Calculated properties

## AcSCl (F-43m), biaxially strained by +1% in the (111) plane, cell otherwise fixed
hybrid DFT (HSE06) results
remark: without LO-TO splitting
highest Γ-point phonon frequency: 214 cm-1

## vanadium sulfide (V2S3) (R-3c)
DFT (r2SCAN) results
remark: without LO-TO splitting
highest Γ-point phonon frequency: 428 cm-1